Calculated properties

According to HSE06 on r2SCAN geometries, a Ga atom (bonded to 5 O; to 4 O without the defect; 2.44 Å from the defect) at an O vacancy holding two H (charge +2; as one H on metal and a hydroxyl; the missing O was bonded to 2 In and 2 Zn; nearest metals Zn at 1.7 Å, Zn at 1.9 Å, In at 2.9 Å, In at 3.4 Å and Ga at 3.5 Å) in amorphous InGaZnO4 (cooled at 270 K/ps) (remark: such values missed their lab check; a learned potential made the glass; includes a lasting rearrangement of the glass) has a C_Q(⁷¹Ga) of 14.4 MHz.
According to DFT-r2SCAN, a Ga atom (bonded to 4 O at 1.82 to 1.95 Å) in a-InGaZnO (In:Ga:Zn = 1:2:1) (defect-free, melt-quenched sample 3) (remark: such values missed their lab check; a learned potential made the glass) has a C_Q(⁷¹Ga) of 21.4 MHz and a quadrupolar asymmetry parameter ηQ of 0.75.
At the HSE06 on r2SCAN geometries level, a Ga atom (bonded to 5 O at 1.84 to 2.07 Å) in amorphous Ga₂O₃ (a-Ga₂O₃) (defect-free, melt-quenched sample 3) (remark: such values missed their lab check; a learned potential made the glass) shows a C_Q(⁷¹Ga) of -20.6 MHz.
At the HSE06 on r2SCAN geometries level, a Ga atom (bonded to 4 O at 1.79 to 1.91 Å) in a-InGaZnO (In:Ga:Zn = 1:3:2) (defect-free, melt-quenched sample 1) (remark: such values missed their lab check; a learned potential made the glass) shows a C_Q(⁷¹Ga) of 17.4 MHz.